r2SCAN predicts that a (100) slab of Zr2PdAl2 [P4/mbm] (9.7 Å thick film) has a surface energy γ of 1.95 J/m^2.

SevenNet-l3i5 (machine-learned potential) predicts that the (110) surface of Sc4AuGa3 [P4/mmm] (9.4 Å film) has a surface energy γ of 0.86 J/m^2.

PET-OMAD-S (machine-learned potential) gives the (10-10) surface of IrZnGa [P-62m] (8.2 Å film) a surface energy γ of 1.55 J/m^2.

MACE-MPA-0+D3(BJ) (machine-learned potential) gives the (010) surface of TiGeN2O [Cc] (6.0 Å film) a surface energy γ of 1.38 J/m^2.

MACE-MPA-0 (machine-learned potential) gives the (11-20) surface of NaO [P63/mmc] (5.5 Å film) a surface energy γ of 0.71 J/m^2.

rev-vdW-DF2 predicts that a (110) slab of BaSiF6 (barium fluorosilicate) [Fm-3m] (9.0 Å thick film) has a surface energy γ of 0.56 J/m^2.

r2SCAN gives a (100) slab of La3Cu2Sn2 [Immm] (10.9 Å thick film) a surface energy γ of 1.12 J/m^2.

PBEsol+D3 gives a (010) slab of HgSnS [P21/m] (11.9 Å thick film) (remark: doubtful: it includes the strain energy of another functional's geometry) a surface energy γ of 0.51 J/m^2.